Simulation summary

Formula	Symmetry	Theory	Result
CmH2Br	#166	r2SCAN+rVV10	magnitude of the Cm spin magnetic moment with spin-orbit coupling 6.07 μB
RbRuOsO6	#74	r2SCAN meta-GGA	magnitude of m_s(Ru) with SOC 1.14 μB; magnitude of m_s(Os) with SOC 0.45 μB
K3Sr2NpS6	#12	r2SCAN+rVV10	magnitude of m_s(Np) with SOC 2.19 μB
Cs5Np2F12	#2	r2SCAN+U	magnitude of m_s(Np) with SOC 2.91 μB; total spin moment (SOC included) 6.73 μB per formula unit
spinel HgCr2Se4	-	r2SCAN meta-GGA	magnitude of m_s(Cr) with SOC 2.95 μB; total spin moment (SOC included) 5.99 μB per formula unit
Ca2AgIrO6	P1	r2SCAN meta-GGA	magnitude of m_s(Ag) with SOC 0.25 μB; magnitude of m_s(Ir) with SOC 0.86 μB
CaUTaO6	#163	r2SCAN+U	magnitude of m_s(U) with SOC 0.83 μB; total spin moment (SOC included) 0.93 μB per formula unit
Ni3Ga2Te2	#166	r2SCAN meta-GGA	magnitude of m_s(Ni) with SOC 0.24 μB
Cu2NpI6	#12	r2SCAN+U+rVV10	magnitude of m_s(Np) with SOC 3.31 μB; total spin moment (SOC included) 3.16 μB per formula unit
Cs3Ba2USe6	C2/m	r2SCAN+rVV10	magnitude of m_s(U) with SOC 1.22 μB
Ni4SnSe8	#216	r2SCAN meta-GGA	magnitude of m_s(Ni) with SOC 0.66 μB
TlNpSbO6	Imma	r2SCAN+U	magnitude of m_s(Np) with SOC 0.97 μB